| crystal | space group | system | method | remark | result | measured |
|---|---|---|---|---|---|---|
| FeCoB | Fmmm, no. 69 | (110) slab, 5.3 Å film | DFT (PBEsol) | - | workfunction 4.5 eV | - |
| HfSi₂N₄ | Cc, no. 9 | - | HSE06@PBE | - | computed width of the largest electronic gap close to E_F 3.143 eV; computed HOMO-LUMO gap 3.143 eV | - |
| Mo3ReS5Te3 | Pm | - | PET-MAD-S 1.6 (machine-learned potential) | doubtful: it includes the strain energy of another functional's geometry | formation energy from the elements -0.5 eV per atom | - |
| delta-niobium(III) nitride | - | - | DFT (PBE) | - | a-axis length 4.420 Å; density 8.224 g/cm^3; average nearest-neighbor distance ⟨d_NN⟩ 2.210 Å; mean interatomic distance between niobium and its 6 nearest neighbouring atoms 2.210 Å | a = 4.38 Å (B1 (rock-salt)), density 8.4 g/cm³ (NaCl type) |
| Fe₄CoNi₃ | Cmmm, no. 65 | Pt-for-Ni substitution (site 3 of 3), 16.7% Pt | DFT (PBEsol) | - | a-axis length 5.034 Å; b lattice parameter 7.017 Å; c-axis lattice parameter 5.037 Å; average distance from the impurity site to the 12 nearest atoms 2.547 Å; relative change in mean atomic volume 3.393 % | - |
| ScBi3O4Se2 | Amm2 | - | SevenNet-0 (machine-learned potential) | - | maximum phonon frequency at Γ (simulation cell) 533.7 cm⁻¹ | - |
| TiSi₂O₆ | C222, no. 21 | Bi-for-Ti substitution, 1 in 4 | DFT (PBE) | doubtful | substitutional energy 7.7 eV | - |
| ZrTiSe₂Te₂ | Pm, no. 6 | - | PET-MAD-S 1.6 (machine-learned potential) | doubtful: it includes the strain energy of another functional's geometry | formation energy from the elements -1.2 eV per atom | - |